Calculated properties

We ran harmonic transition-state theory on rev-vdW-DF2 on the elementary step CN* -> C* + N* on the Ru(10-15) surface (remark: this method missed its lab check on barriers) and found that its log10 of the forward rate constant in s⁻¹ (200 °C) is -1.9, its log10 of the forward rate constant in s⁻¹ (300 °C) is 0.7, its log10 of the forward rate constant in s⁻¹ (400 °C) is 2.5 and its log10 of the backward rate constant in s⁻¹ (300 °C, per site at unit coverages) is 0.5.

When the reaction MoO2(CH3C(O)CHC(CH2)O)(acac)* → MoO2(acac)* + CH3C(O)CHC(CH2)O* on Mo(321) (acac: acetylacetonate) is calculated with harmonic transition-state theory on optB88-vdW//rev-vdW-DF2 (remark: the same calculation in rev-vdW-DF2 missed its lab check on barriers; the barrier may be far too high, as the path may not begin at the reactant's lowest pose; an earlier saddle may be higher), the log10 of the forward rate constant in s⁻¹ (200 °C) is 7.7, the log10 of the forward rate constant in s⁻¹ (300 °C) is 8.7, the log10 of the forward rate constant in s⁻¹ (400 °C) is 9.5 and the log10 of the backward rate constant in s⁻¹ (300 °C, per site at unit coverages) is -0.6.